Within r²SCAN+U+rVV10, AgFeCl6 (No. 2) is found to have a volume per atom of 24.1 Å^3/atom.
Re2MnB3 (No. 63) (no spin) was studied in PBE, where its incompressibility equals 341 GPa.
Within r²SCANh, sodium metagermanate (No. 12) is found to have an E_f of -1.89 eV/atom.
TiV(BO3)2 (No. 148) was studied in r2SCAN, where its total magnetic moment per atom equals 0.30 μB per atom.
NiWMoO7 (No. 146) was studied in r²SCAN+U, where its crystallographic density Dx equals 4.12 g/cc and its formation energy with respect to competing phases equals 65 meV atom⁻¹.
Sr5Pb3 (No. 140) was studied in r2SCAN, where its E_f equals -0.71 eV/atom.
Within r²SCAN+U, LiNiMn2F7 (No. 74) is found to have a volume per atom of 11.3 Å^3/atom.
Within r2SCAN, K3Ag4O8 (Cmmm) is found to have a largest site-resolved magnetic moment of 0.10 μ_B, a magnetisation μ0M of 0.05 T, an absolute spin polarisation at the Fermi level of 97 % and an energy by which FM order is favored over the best competing order of 5 meV per magnetic atom.